Computed values

trigonal SnTe2 (P-3m1, No. 164) / rev-vdW-DF2 / density ρ 6.61 g/cm3 / decomposition energy ΔEd (compound minus competing phases) 70 meV per atom / electronic DOS g(EF) 0.55 per eV per atom